[r²SCAN] IrLaCa2O6 [No. 14]: log moment slope with log volume = 0.05, hydrostatic bulk modulus = 128 GPa
[r²SCAN] Sc2AgC [R-3m]: log moment slope with log volume = 1.43, hydrostatic bulk modulus = 85.8 GPa
[r²SCAN] Cu4Ca3Ba2Tl2O12 (Tl-2234): log moment slope with log volume = 0.95, hydrostatic bulk modulus = 104 GPa
[r²SCAN] PtMn2Sr8N8 [No. 12]: log moment slope with log volume = 0.80, hydrostatic bulk modulus = 67.7 GPa